PET-MAD-S 1.6 (machine-learned potential) run on Al2NbZr3N2 (space group #156) finished: lowest optical phonon at the zone centre (negative if imaginary) = 78.95 cm⁻¹
PET-OMat-S (machine-learned potential) run on In4NiPd (space group #123) finished: lowest optical phonon at the zone centre (negative if imaginary) = 77.44 cm⁻¹